First-principles data

RbDySe4 (P4/nbm)
functional: r2SCAN+rVV10
bulk modulus: 41 GPa

rhombohedral InCdSbTe (R3m)
functional: r²SCAN
bulk modulus: 42 GPa

orthorhombic Al7HfTa16O48 (aluminum hafnium tantalum oxide) (Fmmm)
functional: r²SCAN
bulk modulus: 255 GPa

tetragonal intermetallic CoPt8 (I4/mmm)
functional: r²SCAN
bulk modulus: 260 GPa